DFT results

free-standing (001) slab of tetragonal (P42/nmc) Hf0.5Zr0.5O2 with 6 cation layers, indexed on a 3.6 × 3.6 × 5.2 Å cell, Hf and Zr in alternate planes, at +1.5% biaxial strain, bare, held to its symmetry / r2SCAN+rVV10 (remark: not checked against measurements; keeps its phase only while its symmetry is held) / surface energy σ (mean of both faces, relative to the equally strained crystal) 1.70 J/m² / total energy minus that of the strain-free bulk P21/c structure 590.0 meV per cation / energy relative to the most stable structure found for this film 64 meV per cation / vacuum-level difference ΔE_vac between the two sides (absolute value) 0.00 eV
a free-standing (111) film of 6 cation layers cut from monoclinic (P21/c) HfO2, bare / r2SCAN on r2SCAN+rVV10 geometries (remark: not checked against measurements) / surface energy σ (mean of both faces) 1.49 J/m² / energy with respect to the bulk monoclinic (P21/c) phase 376.1 meV per cation / vacuum-level difference ΔE_vac between the two sides (absolute value) 0.00 eV
a free-standing (100) film of 6 cation layers cut from antipolar orthorhombic (Pbca) ZrO2, indexed on a 10.1 × 5.3 × 5.1 Å cell, bare / PBEsol on r2SCAN+rVV10 geometries (remark: not checked against measurements) / surface energy σ (mean of both faces) 1.73 J/m² / energy with respect to the bulk monoclinic (P21/c) phase 521.5 meV per cation / ΔE_bulk of the parent phase relative to the m-phase (P21/c) 41.0 meV per cation / vacuum-level difference ΔE_vac between the two sides (absolute value) 0.00 eV